Computed values

Within r2SCAN+rVV10, Fm-3m NiO(100) on P42/mnm TiO2(100) is found to have a separation work of 1.13 J m-2, a closest atomic contact across the interface of 1.95 Å and an interface dipole potential of -1.52 eV. Pm-3m AuZn(100) on P63mc AlN(10-10), fit 2 was studied in r2SCAN+rVV10 (remark: this method failed a lab check: work of separation), where its separation work equals 2.30 J m-2.